At the RPBE-D3//r²SCAN+rVV10 level, MeNH2 adsorbed on bare monoclinic HfO2(-111) (adsorbed as the whole molecule, 0.76 per square nanometre) shows an adsorption energy (negative if bound) of -1.39 eV.
According to DFT-r2SCAN, an O atom (bonded to 1 Ga and 2 Zn; 3.96 Å from the defect) at interstitial H (charge -1; as a hydroxyl; nearest metals In at 2.5 Å, Zn at 2.7 Å, Zn at 2.7 Å, In at 3.6 Å and Ga at 3.6 Å) in amorphous InGaZnO4 of low density (4.75 g/cm³) (remark: not checked against measurements; a learned potential made the glass; metals trap two of the electrons, and in HSE06 such forms are almost never as stable as charge +1; without the cell's charged background, about 0.2 eV higher per unit of positive charge; with the core hole its sign may differ) has an initial-state O 1s binding-energy shift (relative to its element's mean in the defect-free film) of -0.38 eV and an initial-state O 1s binding-energy shift (relative to the same atom without the defect) of -0.06 eV.
According to ωB97M-V/SMD//B3LYP-D4, the wet-etch step in which aqueous F⁻ together with NH4⁺ breaks the Ge-Si bond of GeH3-SiH3 (cluster model for SiGe) (direct mechanism with no adduct intermediate, 3 additional explicit waters, preformed etchant complex at 1 mol/L) (remark: this method missed its lab check) has an electronic energy of the reactant complex relative to the separated reactants of -23.3 kJ/mol, an electronic energy of the first intermediate relative to the separated reactants (with the bond broken and a new group on the center) of 106.9 kJ/mol, an electronic energy of the second intermediate relative to the separated reactants (with the bond broken and a new group on the center) of 107.2 kJ/mol, an electronic energy of the third transition state relative to the separated reactants (H transfer) of 123.9 kJ/mol and an electronic energy of the product complex relative to the separated reactants of -2.2 kJ/mol.
At the r²SCAN on HSE06 geometries level, a substitutional Ir atom in cubic diamond (C) (charge 0, spin 1/2, about C3v symmetry, nucleus: Ir with 12 C at 1.84 to 2.58 Å, part of the defect and with the most spin) (remark: transition-metal guests' couplings missed their lab check; the orbital term is left out, and may be large; the isotropic part lacks core polarization; in a test radical the isotropic part was over 25% off the all-electron value) shows an axial ¹⁹³Ir hyperfine coupling b (A∥ = a + 2b) of 49.2 MHz.
According to PBE0-D3(BJ)//ωB97X-D3(BJ), gaseous SnCl3(hfac) (name: trichloro(hexafluoroacetylacetonato)tin) (remark: not checked against measurements) has a vertical ionization energy of 10.44 eV, an adiabatic ionization energy of 9.87 eV, a vertical electron affinity of 2.23 eV, an adiabatic electron affinity of 2.91 eV and an anion vertical detachment energy of 3.54 eV.
At the DFT-r2SCAN level, V-doped Si (Fd-3m, 7.7×10²⁰ cm⁻³, 1.56 at.% substitutional V) (periodic impurity array (q = 0), undoped r2SCAN latt. params., site sym. -43m) (remark: not checked against measurements) shows a mean nearest-neighbor distance of V of 2.448 Å, a displacement of V from the lattice site of 0.00 Å, a magnetic moment per dopant of 2.54 μB and a mean nearest-neighbor distance of the replaced atom in the undoped host of 2.357 Å.
According to rev-vdW-DF2, the reaction CoCp2* → Co(Cp)* + (Cp)* on Co/Si-terminated CoSi(100) precovered with 10.2 H per nm² (supercell area of 1.56 nm²) (remark: a lower path may have been missed; DFT didn't follow the whole path) has a Co-C distance in the transition state (breaking bond) of 2.04 Å, a magnitude of the transition state's imaginary frequency (rigid slab) of 69 cm-1, a net Bader charge on the adsorbate in the transition state of 0.41 e and a zero-point correction to the forward barrier of -0.02 eV.
According to LAK on r²SCAN geometries, a Ga atom (neighbours O at 1.88, 1.88, 1.89 and 1.90 Å; nearest metal Ga at 2.97 Å; 3.92 Å from the defect) at an O vacancy (charge +2; the missing O was bonded to 3 Ga; nearest metals Ga at 1.9 Å, Ga at 1.9 Å, Ga at 2.0 Å, Ga at 3.5 Å and Ga at 3.6 Å) in amorphous oxide of In and Ga in the atomic ratio 1:5 (remark: such values missed their lab check; a learned potential made the glass) has a quadrupole coupling C_Q of ⁷¹Ga of 19.6 MHz and a field-gradient asymmetry η of 0.74.